Simulation summary

1. LaNi₂ (P6/mmm), (101̄1)-oriented surface, spin polarization neglected: DFT (PBE) E_surf 0.97 J/m2
2. Ca₃Y₈N₉H₂ (C2/m), (001)-oriented surface: r2SCAN+rVV10 E_surf 0.93 J/m2